Simulation summary

## barium zinc phosphide Ba2ZnP2 [Ibam]
r2SCAN+rVV10 results
formation energy: -1.11 eV per atom

## Pb4GeTe5 [R-3m]
r2SCAN+rVV10 results
formation energy: -0.38 eV per atom

## Na3Mn4Sb4 [P4mm]
r²SCAN results
formation energy: -0.40 eV per atom

## LiHo(CN2)2 [Pnma]
r2SCAN+rVV10 results
formation energy: -0.89 eV per atom

## cesium silver manganese oxide CsAgMnO3 [Pmma]
r2SCAN+U results
formation energy: -1.30 eV per atom

## strontium palladium antimonide SrPdSb [Pnma]
PBE results
formation energy: -0.89 eV per atom

## cesium chromium bromide Cs3Cr2Br9 [R3m]
PBE results
formation energy: -1.28 eV per atom

## CoAlSe2 [I-42d]
r²SCAN results
formation energy: -0.58 eV per atom

## thallium nickel cobalt selenide TlNiCoSe2 [P4/nmm]
r²SCAN results
formation energy: -0.29 eV per atom

## iron cobalt phosphide Fe5CoP2 [C2]
r²SCAN results
formation energy: -0.27 eV per atom

## tetragonal double perovskite barium holmium tantalate
r²SCAN results
formation energy: -3.50 eV per atom

## Ca2Fe(CN)6 [P-31m]
r2SCAN+rVV10 results
formation energy: -0.43 eV per atom

## hafnium niobium boride HfNbB4 [P6/mmm]
r²SCAN results
formation energy: -0.91 eV per atom

## Rb3NaO [Pm-3m]
r²SCAN results
formation energy: -0.53 eV per atom

## LiNbO3-type manganese(II) titanate
r2SCAN+rVV10 results
formation energy: -2.84 eV per atom
lab value: MnTiO3 (hexagonal, R-3): formation enthalpy -1359 kJ/mol (298 K)

## Sc-Pt-In-Al compound Sc2Pt4InAl [P4/mmm]
PBE results
formation energy: -1.01 eV per atom

## HeSiO2 [P3121]
PBE0 results
formation energy: -2.07 eV per atom

## cesium silver gold telluride CsAgAu2Te2 [C2/m]
r²SCAN results
formation energy: -0.45 eV per atom

## SrRuSnF [P4/nmm]
r²SCAN results
formation energy: -1.66 eV per atom

## PbVO3 [P4mm]
PBE results
formation energy: -1.88 eV per atom

## KLa3P2S2 [R-3m]
r2SCAN+rVV10 results
formation energy: -2.01 eV per atom

## sodium cyanamide (Na2CN2) [Fdd2]
r2SCAN+rVV10 results
formation energy: -0.56 eV per atom

## CsCoCl3 [P63/mmc]
r2SCAN+rVV10 results
formation energy: -1.66 eV per atom

## zinc molybdate (ZnMoO4) [I-4]
r²SCAN results
formation energy: -1.94 eV per atom
lab value: ZnMoO4 (P-1): formation enthalpy -1139.7 kJ/mol

## Gd3FeO6 [Cmc21]
PBE results
formation energy: -2.93 eV per atom

## Na2Mn5Ge2O10 [C2]
r2SCAN+U results
formation energy: -1.93 eV per atom

## Cu3BrCl2 [P42/mmc]
r2SCAN+rVV10 results
formation energy: -0.36 eV per atom

## SrNiTeO6 [R3]
r2SCAN+U results
formation energy: -1.56 eV per atom

## MnCoSb [P-43m]
r²SCAN results
formation energy: -0.16 eV per atom

## copper magnesium technetium oxide Cu2MgTcO4 [C2/c]
r²SCAN results
formation energy: -1.57 eV per atom

## NaRuO2 [C2/m]
r2SCAN+rVV10 results
formation energy: -1.34 eV per atom

## nickel manganese oxide NiMnO3 [P212121]
r2SCAN+rVV10 results
formation energy: -1.64 eV per atom